DFT results

Task: estimate the r2SCAN+rVV10 result for tetragonal (P42/nmc) ZrO2 with Ge on 6.25% of the cation sites and uncompensated vacancies on 3.12% of the O sites (stress-free, one quasi-random Zr30Ge2O62 cell).
Answer: effective coordination number of Ge 3.1, mean bond length of Ge 1.957 Å, effective coordination number of Zr 6.4, mean bond length of Zr 2.141 Å, effective coordination number of O 3.2 and mean bond length of O 2.135 Å